Simulation summary

Measurements on unstrained HfSe2 (P-3m1) find a band gap of 1.1 eV. EV93 predicts that CdI2-type HfSe2 (+2.25% shear strain between [11-20] and [1-100]) has a theoretical band gap of 0.62 eV.

r2SCANh gives Mg2CdS2Te in Cmc21, No. 36 (+4.5% biaxial strain in the (001) plane) a theoretical band gap of 2.82 eV.

r2SCAN predicts that Cd2Al3GaTe8 in C2, No. 5 (on the lattice of Mg2Al3GaTe8) has a theoretical band gap of 1.95 eV.

B3LYP predicts that H3Se2 in P1, No. 1 (at 3 GPa) has a theoretical band gap of 3.35 eV.

DD-PBE0 gives monoclinic AlNbO4 (-0.75% uniaxial strain along [010]) a theoretical band gap of 6.08 eV.

In the lab, unstrained Cu3SbS4 (famatinite, I-42m) shows a band gap of 0.74 eV (298 K). mBEEF predicts that famatinite Cu3SbS4 in I-42m, No. 121 (+1% uniaxial strain along [001]) has a theoretical band gap of 0.00 eV.

HSE06 gives V2WFe in Fm-3m, No. 225 a theoretical band gap of 0.00 eV.

r2SCAN gives Ta4Fe5Ge in P4/mmm, No. 123 a theoretical band gap of 0.00 eV.

r2SCAN gives CeNiHg in P-62m, No. 189 a theoretical band gap of 0.00 eV.

MVS predicts that CoCu2Al3 in P-3m1, No. 164 has a theoretical band gap of 0.00 eV.

HSE06+D3(BJ) predicts that C25H20BrNO3 in P1, No. 1 (at 1.5 GPa) has a theoretical band gap of 4.05 eV.

LDA gives Mg4CdHgSn2Se8 in Pm, No. 6 a theoretical band gap of 1.08 eV.

evGW0@r2SCAN gives Tl2MnSnTe4 in I-42m, No. 121 a theoretical band gap of 1.13 eV.

HSE06 predicts that PbCdSn2Te4 in P2/m, No. 10 has a theoretical band gap of 0.00 eV.

HSE06 gives Na2SrBe2F8 in R-3m, No. 166 a theoretical band gap of 9.34 eV.

HSE06 gives Pb5Si10C in P3m1, No. 156 (on the lattice of Sn5Si10C) a theoretical band gap of 0.00 eV.

MS2 gives HfZrGe2O8 in Pm, No. 6 a theoretical band gap of 4.15 eV.

HSE06 gives Sn3Zn4SeTe6 in C2/m, No. 12 a theoretical band gap of 0.00 eV.

HSE06 gives B2PSb in P3m1, No. 156 a theoretical band gap of 0.69 eV.

LDA gives V4AuAsO2 in P-6m2, No. 187 (on the lattice of Ti4AuAsO2) a theoretical band gap of 0.00 eV.

PBEsol+D3(BJ) predicts that Rb2SrF2I2 in I4/mmm, No. 139 has a theoretical band gap of 3.85 eV.

PBEsol predicts that HfCoNi4 in F-43m, No. 216 has a theoretical band gap of 0.00 eV.

HSE06 predicts that Sn2C in Fm-3m, No. 225 has a theoretical band gap of 0.00 eV.

HSE06 gives Rb2TiClBr5 in I4mm (on the lattice of Rb2ZrClBr5) a theoretical band gap of 2.80 eV.